Simulation summary

Calculations on melt-quenched amorphous (SiO2)0.827(Y2O3)0.117(TiO2)0.056 with r²SCAN (remark: a learned potential made the glass) yield an energy of formation (E_form) of -3.092 eV per atom.
Calculations on amorphous Al41Si35La24 oxynitride with 34% N with r²SCAN (remark: a learned potential made the glass) yield an energy of formation (E_form) of -2.533 eV per atom.
With r2SCAN+D3, we obtain for amorphous Ge21Se60S19 (remark: a learned potential made the glass) an energy of formation (E_form) of -0.112 eV per atom.
Calculations on Ge0.12Si0.13Sb0.22Se0.329S0.201 glass with r2SCAN+D3 (remark: a learned potential made the glass) yield an energy of formation (E_form) of -0.266 eV per atom.
With r²SCAN, we obtain for amorphous Si88Ti7Y5 oxide (remark: a learned potential made the glass) an energy of formation (E_form) of -2.972 eV per atom.
With r²SCAN, we obtain for SiSrOxNy glass (Si:Sr = 68:32, O:N = 86:14) (remark: a learned potential made the glass) an energy of formation (E_form) of -2.771 eV per atom.
With r2SCAN+D3, we obtain for Ge0.4Si0.07Se0.53 glass (remark: a learned potential made the glass) an energy of formation (E_form) of -0.174 eV per atom.
With r2SCAN+D3, we obtain for Ge0.37S0.63 glass (remark: a learned potential made the glass) an energy of formation (E_form) of -0.270 eV per atom.
With r2SCAN+D3, we obtain for Ge0.35Si0.08S0.57 glass (remark: a learned potential made the glass) an energy of formation (E_form) of -0.319 eV per atom.
Calculations on SiLaAlOxNy glass (Si:La:Al = 72:23:5, O:N = 69:31) with r²SCAN (remark: a learned potential made the glass) yield an energy of formation (E_form) of -2.477 eV per atom.
Calculations on amorphous Si62Ta20Mg18 oxynitride with 36% N with r²SCAN (remark: a learned potential made the glass) yield an energy of formation (E_form) of -2.161 eV per atom.
With r²SCAN, we obtain for AlSiSrOxNy glass (Al:Si:Sr = 46:45:9, O:N = 92:8) (remark: a learned potential made the glass) an energy of formation (E_form) of -2.878 eV per atom.